According to r2SCAN+rVV10, Ba/Nb co-doped tetragonal Hf₀.₅Zr₀.₅O₂ (P42/nmc) with 6.25% Ba and 12.5% Nb on the cation sites (zero pressure, one Hf₁₃Zr₁₃Nb₄Ba₂O₆₄ SQS) (remark: the tetragonal cell is distorted, and is tetragonal only on average) has an ECN of Nb of 5.2, an average length of bonds to Nb of 1.964 Å, an ECN of Hf of 6.5, an average length of bonds to Hf of 2.130 Å, an ECN of Zr of 6.2 and an average length of bonds to Zr of 2.139 Å. At the r2SCAN+rVV10 level, cation-codoped polar orthorhombic ZrO₂ containing Sr (6.25% of cation sites) and Nb (12.5% of cation sites) (zero pressure, one Zr₂₆Nb₄Sr₂O₆₄ SQS) shows an ECN of Nb of 6.2, an average length of bonds to Nb of 2.033 Å, an ECN of Zr of 6.5, an average length of bonds to Zr of 2.142 Å, an ECN of Sr of 6.9 and an average length of bonds to Sr of 2.399 Å.